Simulation summary

[HSE06] AgNi2GaF8 (Cmmm), neutral Ga-on-Ni antisite, 24-atom cell: computed ε(lowest unoccupied) − ε(highest occupied) = 0.129 eV, net μ_spin per cell = 5 μ_B, largest on-site spin moment = 1.807 μ_B
[vdW-DF] Hg8STe7 (Fmm2, orthorhombic), vanadium-on-mercury substitution (site 2 of 4), 1-in-16 replacement (remark: doubtful: the moment doesn't fit the electron count, so bands are partly filled on this k-mesh): computed ε(lowest unoccupied) − ε(highest occupied) = 0.000 eV
[AM05] Sb2Sc6W (P31m, trigonal), neutral point defect V_Sc (11-fold site), 27 atoms per supercell: computed ε(lowest unoccupied) − ε(highest occupied) = 0.000 eV
[BLYP] PbTe3Tl4 (I4/mcm, tetragonal), point defect Sb_Te (8-fold site), 1-in-12 replacement: computed ε(lowest unoccupied) − ε(highest occupied) = 0.000 eV
[LDA] CrPS3Te, Mn substituting for Cr in a sheet, 1 in 6: computed ε(lowest unoccupied) − ε(highest occupied) = 0.000 eV
[HSE06] LaFe3B4O12 (R32), neutral B vacancy (site 2 of 2), 40-atom cell (remark: not the ground state): computed ε(lowest unoccupied) − ε(highest occupied) = 1.370 eV, net μ_spin per cell = 27 μ_B, largest on-site spin moment = 4.207 μ_B
[LDA] VSe2, sheet (remark: doubtful: the moment doesn't fit the electron count, so bands are partly filled on this k-mesh): computed ε(lowest unoccupied) − ε(highest occupied) = 0.000 eV
[HSE06] As4In7P3 (R3m, rhombohedral), neutral point defect V_In (site 4 of 7), 42 atoms per supercell (remark: doubtful: a hybrid seldom loses a moment, so this one has probably kept a false state from its start): computed ε(lowest unoccupied) − ε(highest occupied) = 0.000 eV, net μ_spin per cell = 0.000 μ_B, largest on-site spin moment = 0.432 μ_B
[GAM] AsK2Li (Cmcm, orthorhombic), neutral point defect As_Li, 32 atoms per supercell: computed ε(lowest unoccupied) − ε(highest occupied) = 0.148 eV
[PBEsol] Cd5ZnS4Te2 (P3m1): computed ε(lowest unoccupied) − ε(highest occupied) = 0.000 eV
[PBEsol] Sr2ZnSi2O7 (P-421m), Sb substituting for Zn, 1 in 4: computed ε(lowest unoccupied) − ε(highest occupied) = 0.807 eV
[PBEsol] RbK3Na2As2 (P3m1), neutral Na-on-K antisite (next to 4 As, 4 K and 3 Na), 32-atom cell: computed ε(lowest unoccupied) − ε(highest occupied) = 0.134 eV
[PBEsol0] Ag2BeGeSe4 (I-4, tetragonal), point defect As_Se, 1-in-16 replacement: computed ε(lowest unoccupied) − ε(highest occupied) = 1.322 eV, net μ_spin per cell = 1 μ_B, largest on-site spin moment = 0.266 μ_B
[WC] Cd3SSe2 (P3m1), Sb substituting for Se (site 4 of 4), 25% Sb: computed ε(lowest unoccupied) − ε(highest occupied) = 0.000 eV
[M05-2X] cubic O3SrTi (Pm-3m, cubic), point defect Si_O, 1-in-24 replacement: computed ε(lowest unoccupied) − ε(highest occupied) = 2.974 eV, net μ_spin per cell = 2 μ_B, largest on-site spin moment = 0.550 μ_B
[HSE06] Ge2S3Sb4Te5 (Cm, monoclinic), point defect Al_Ge (site 2 of 2), 1-in-6 replacement (remark: doubtful: the moment doesn't fit the electron count, so bands are partly filled on this k-mesh): computed ε(lowest unoccupied) − ε(highest occupied) = 0.000 eV, net μ_spin per cell = 0.500 μ_B, largest on-site spin moment = 0.178 μ_B
[HSE06] stannite-type Cu2GeS4Zn, point defect W_Cu, 1-in-8 replacement (remark: doubtful: a missing or small moment may come from starting with too little spin, or none): computed ε(lowest unoccupied) − ε(highest occupied) = 0.000 eV
[rVV10] GeS2Se4Sn2 (C2/m, monoclinic): computed ε(lowest unoccupied) − ε(highest occupied) = 0.000 eV
[r2SCAN] AgCuIn2Se4 (I-42m, tetragonal), point defect Sb_Se, 1-in-16 replacement: computed ε(lowest unoccupied) − ε(highest occupied) = 0.000 eV
[PBEsol] AlGa2In3Sb6 (P-4m2, tetragonal), point defect Pb_In (site 2 of 2), 1-in-6 replacement: computed ε(lowest unoccupied) − ε(highest occupied) = 0.000 eV
[HSE06] 4H-Ge (P63/mmc, hexagonal), point defect Ni_Ge (site 2 of 2), 1-in-32 replacement: computed ε(lowest unoccupied) − ε(highest occupied) = 0.000 eV
[PBEsol] Cd8S6SeTe (R3m, rhombohedral), neutral point defect V_S (site 6 of 6), 48 atoms per supercell: computed ε(lowest unoccupied) − ε(highest occupied) = 0.000 eV
[LDA] Hf2S2Se4Zr (P-3m1, trigonal), point defect Ta_Zr, 1-in-4 replacement: computed ε(lowest unoccupied) − ε(highest occupied) = 0.000 eV
[PBEsol] K3NiO2 (P41212), Ag substituting for Ni, 1 in 4: computed ε(lowest unoccupied) − ε(highest occupied) = 0.000 eV